Computed values

| Crystal | Space group | Case | Theory | Remark | Result |
|---|---|---|---|---|---|
| bridged organosilica glass (SiCOH) with 25% CH$_{2}$ and 75% O bridges (simulated as Si$_{32}$C$_{16}$O$_{48}$H$_{32}$) | - | reaction Si-O + H2S → Si-SH + H-O of one molecule with one Si-O bond, one bond selected for low E$_{product}$, r = 1.62 Å, θ(Si–O–Si) = 131°, nearest neighbors of attacked Si: 4 O, of leaving O: 2 Si | PBE0-D3(BJ) on r2SCAN+rVV10 geometries | not checked against measurements; the glass is a bond-switching model | energy of the molecule beside the bond before it reacts (relative to the free gas and the empty glass) -0.49 eV |
| HfZrO$_{4}$ | P-1, #2 | Ca on the Hf site (CaHf), ordered alloy, chemical potentials referenced to the elemental phases | hybrid DFT (HSE06) | a hybrid suits this metal reservoir poorly; not checked against measurements | formation energy with Fermi level in mid gap 3.89 eV; most stable charge with Fermi level in mid gap -2 e; formation energy with Fermi level at valence band top (charge 0) 6.83 eV; formation energy with Fermi level at valence band top (charge -2) 9.34 eV |
| amorphous GaZnO_x (Ga/Zn = 1/5) | - | Zn atom (bonded to 4 O; 3.30 Å from the defect) (the higher in coupling of 2 such) at an O vacancy holding one H (charge -1; as H on metal; the missing O was bonded to 1 Ga and 3 Zn; nearest metals Ga at 1.6 Å, Zn at 1.7 Å, Zn at 2.1 Å, Zn at 2.2 Å and Zn at 3.0 Å) | HSE06 on r2SCAN geometries | such values missed their lab check; a learned potential made the glass; it may ionize in a larger cell; metals trap two of the electrons, and in HSE06 such forms are almost never as stable as charge +1; the sign means little, as η is near 1 | quadrupole coupling C_Q of ⁶⁷Zn 12.3 MHz |
| a-InGaZnO (In:Ga:Zn = 4:1:1) | - | O atom (neighbours In at 2.03 Å (which has 4 O), Zn at 2.05 Å (5 O), In at 2.09 Å (4 O); 2.8 Å from the defect) at an O vacancy holding one H (charge +1; as H on metal; the missing O was bonded to 4 In; nearest metals In at 2.1 Å, In at 2.3 Å, In at 2.5 Å, In at 2.6 Å and Ga at 3.3 Å) | DFT (r2SCAN) | such values missed their lab check; a learned potential made the glass | quadrupole coupling C_Q of ¹⁷O 5.96 MHz; field-gradient asymmetry η 0.46 |